According to r2SCAN, monoclinic CdO$_6$Si$_2$Sn (space group C2/c) ((001) in-plane biaxial strain of +1.2%) has a maximum first-shell bond length around cadmium of 2.467 Å and a perpendicular strain ε$_⊥$ along the (001) normal of -0.666 %.
At the r2SCAN level, orthorhombic CdS$_2$Te$_2$Zn$_3$ (space group Cmm2) ((010) in-plane biaxial strain of +2%) shows a maximum first-shell bond length around cadmium of 2.777 Å and a perpendicular strain ε$_⊥$ along the (010) normal of -1.404 %.
According to PBE, triclinic As$_2$CdGeRb (space group P$\bar{1}$) (ε_[100] = -2.4%, uniaxial) has a maximum first-shell bond length around cadmium of 3.260 Å and a mean lateral strain ε$_{lat}$ of 0.484 %.
According to r2SCAN, monoclinic Cd$_3$Te$_4$Zn (space group Cm) ((001) in-plane biaxial strain of -3%) has a maximum first-shell bond length around cadmium of 2.843 Å and a perpendicular strain ε$_⊥$ along the (001) normal of 3.131 %.
According to r2SCAN, orthorhombic CdO$_{10}$Sn$_4$Zn (space group Amm2) ((010) in-plane biaxial strain of -1%) has a maximum first-shell bond length around cadmium of 2.438 Å and a perpendicular strain ε$_⊥$ along the (010) normal of 0.997 %.
According to PBEsol, NaCdSb (space group Pnma) (+1.6% biaxial strain in the (001) plane) has a maximum first-shell bond length around cadmium of 2.976 Å and a perpendicular strain ε$_⊥$ along the (001) normal of -1.316 %.
According to r2SCAN, MgCdZn2Si2O8 (space group C2) (-0.5% biaxial strain in the (010) plane) has a maximum first-shell bond length around cadmium of 2.149 Å.
According to PBEsol, monoclinic Cd$_3$MgTe$_4$ (space group Cm) ((010) in-plane biaxial strain of +2.4%) has a maximum first-shell bond length around cadmium of 2.841 Å and a perpendicular strain ε$_⊥$ along the (010) normal of -2.242 %.